First-principles data

ZrTi2MoN4 [R3m] / PET-MAD-S 1.6 (machine-learned potential) / shear modulus (Hill average) 113.3 GPa / Young's modulus (Hill average) 294.5 GPa / elastic constant C11 369.8 GPa / elastic constant C12 133.5 GPa / elastic constant C13 213.9 GPa / elastic constant C33 355.3 GPa
trigonal Al2SSe2 [P-3m1, trigonal] / r2SCAN+rVV10 / shear modulus (Hill average) 18.74 GPa / Young's modulus (Hill average) 48.80 GPa / elastic constant C11 130.5 GPa / elastic constant C12 58.82 GPa / elastic constant C13 8.58 GPa
SrMg2NiF8 [P2/m] / MACE-MPA-0 (machine-learned potential) / shear modulus (Hill average) 34.66 GPa / Young's modulus (Hill average) 90.66 GPa / Poisson's ratio (Hill average) 0.308 / longitudinal speed of sound in a polycrystal 5.899 km/s / transverse speed of sound in a polycrystal 3.107 km/s / elastic Debye temperature 435.8 K
monoclinic Al2Ru2Pr2C [C2/m, monoclinic] / PET-OMat-S (machine-learned potential) / shear modulus (Hill average) 39.67 GPa / Young's modulus (Hill average) 103.5 GPa / Poisson's ratio (Hill average) 0.304 / longitudinal speed of sound in a polycrystal 4.617 km/s / transverse speed of sound in a polycrystal 2.450 km/s / elastic Debye temperature 301.6 K
orthorhombic Be3HgS3Se [Pmm2, orthorhombic] / PET-OMat-S (machine-learned potential) / shear modulus (Hill average) 44.15 GPa / Young's modulus (Hill average) 110.7 GPa / Poisson's ratio (Hill average) 0.254 / longitudinal speed of sound in a polycrystal 5.337 km/s / transverse speed of sound in a polycrystal 3.065 km/s / elastic Debye temperature 388.3 K
tetragonal AlPt2Ti [P4/mmm, tetragonal] / DFT (PBEsol) (remark: doubtful: differences from other cells or methods may come from unequal k-meshes, smearings or other settings) / shear modulus (Hill average) 80.30 GPa / Young's modulus (Hill average) 213.8 GPa / elastic constant C11 298.3 GPa / elastic constant C12 142.1 GPa / elastic constant C13 185.5 GPa / elastic constant C33 284.3 GPa
tetragonal Pt10GaTiP2 [I4/mmm, tetragonal] / PET-MAD-S 1.6 (machine-learned potential) / shear modulus (Hill average) 63.50 GPa / Young's modulus (Hill average) 172.3 GPa / elastic constant C11 323.1 GPa / elastic constant C12 125.5 GPa / elastic constant C13 149.1 GPa / elastic constant C33 306.7 GPa
trigonal BiCaPO6 [P312, trigonal] / DFT (r2SCAN) / shear modulus (Hill average) 57.04 GPa / Young's modulus (Hill average) 147.2 GPa / elastic constant C11 272.2 GPa / elastic constant C12 138.5 GPa / elastic constant C13 53.35 GPa
YbCu2 [Fd-3m] / PET-OMat-S (machine-learned potential) / shear modulus (Hill average) 32.64 GPa / Young's modulus (Hill average) 87.93 GPa / elastic constant C11 133.2 GPa / elastic constant C12 77.10 GPa / elastic constant C44 36.09 GPa / Poisson's ratio (Hill average) 0.347
IrPb2 [Fm-3m] / MACE-MPA-0 (machine-learned potential) / shear modulus (Hill average) 28.51 GPa / Young's modulus (Hill average) 76.95 GPa / elastic constant C11 138.2 GPa / elastic constant C12 58.83 GPa / elastic constant C44 22.79 GPa / Poisson's ratio (Hill average) 0.350
orthorhombic Cu5Ag2Ni [Pmmm, orthorhombic] / PET-OMat-S (machine-learned potential) / shear modulus (Hill average) 41.44 GPa / Young's modulus (Hill average) 112.4 GPa / Poisson's ratio (Hill average) 0.356 / longitudinal speed of sound in a polycrystal 4.462 km/s / transverse speed of sound in a polycrystal 2.111 km/s / elastic Debye temperature 299.1 K
LaBi2O4I [P4/mmm] / DFT (PBEsol) / shear modulus (Hill average) 36.31 GPa / Young's modulus (Hill average) 92.20 GPa / elastic constant C11 153.1 GPa / elastic constant C12 72.29 GPa / elastic constant C13 32.88 GPa